DFT results

compound & case & functional & remark & result \\
\hline
(100) face of β-ZrF4 & ligand transfer F* + Al(CH3)3 → CH3* + AlF(CH3)2, which hands CH3 to a top Zr atom (originally bonded to 6 F; already with 1 CH3 in place of as many F), 1.54 nm^2 surface supercell & ωB97M-V//r2SCAN+rVV10 & not checked against measurements & energy of the most strongly bound state found relative to the separated reactants -1.45 eV \\
fluorinated rutile SnO2(110), with 9.3 F per nm² & ligand transfer F* + TiCl4 → Cl* + TiFCl3, which hands Cl to a top Sn atom (originally bonded to 5 O and 1 F), 1.29 nm² cell & rev-vdW-DF2//r2SCAN+rVV10 & not checked against measurements; its electronic state is in doubt; sensitive to the slab's thickness & energy of the most strongly bound state found relative to the separated reactants -0.93 eV; ΔE_reaction, most strongly bound state found to noninteracting products 0.47 eV \\